DFT results

Formula & Symmetry & Method & Volume [Å³ per atom] \\
\hline
ordered AgGa$_{0.5}$Al$_{0.5}$S$_{2}$ & C2 & DFT (PBEsol) & 20.8 \\
ordered In$_{0.625}$Al$_{0.375}$P$_{0.5}$As$_{0.5}$ & Cm & r2SCAN meta-GGA & 24.9 \\